A neutral Ce vacancy in CeNi2P2 (space group I4/mmm) (25-atom cell) was studied in r2SCAN (remark: doubtful: the average over energy may be far from the value at the Fermi level itself, and can even change the other way), where its mean density of states in a window of roughly ±0.4 eV centred on EF equals 1.103 states/eV per atom. Cu substituting for Mn in MnFeIr2Co2Ga2 (space group P-4m2) (1 in 4) was studied in r2SCAN, where its mean density of states in a window of roughly ±0.4 eV centred on EF equals 0.398 states/eV per atom, its spin polarisation near the Fermi level equals -7.01 % and its maximum spin magnetic moment on a single atom equals 3.556 μ_B. Within r²SCAN+D3(BJ)-ATM+SOC, a neutral Hf vacancy (next to 2 S and 4 Se) in Hf3ZrS2Se6 (space group P1) (36-atom cell, from the pure elements) (remark: doubtful: it includes the strain energy of another functional's geometry) is found to have a ΔEf of 7.80 eV. Within HSE06, a (111)-oriented surface of L12-ordered AgCu3 (6.4 Å thick film) (remark: doubtful: the k-mesh, or the interpolation on it, may be too coarse) is found to have a mean density of states in a window of roughly ±0.2 eV centred on EF of 0.373 states/eV per atom. Within GAM, a (110)-oriented surface of Pb3 S3 Se2 Sn2 (space group I4mm, No. 107) (11.8 Å thick film) is found to have a valence band maximum below the vacuum level of 4.20 eV. As1 La1 N1 Zn1 (space group P63mc, No. 186) was studied in PET-OMAD-S (machine-learned potential) (remark: without LO-TO splitting), where its highest-frequency Γ mode without LO–TO splitting equals 537 cm-1. Within PET-OMAD-S (machine-learned potential), a neutral missing platinum atom (v_Pt) (site 2 of 4) in Ca2 Cu1 P3 Pt7 (space group I-4m2, No. 119) (26-atom cell, chemical potentials of the pure elements) is found to have a ΔEf of 1.84 eV. Cs1 F2 Tl1 (space group C2/m, No. 12) was studied in HSE06, where its ΔHf equals -2.24 eV/atom.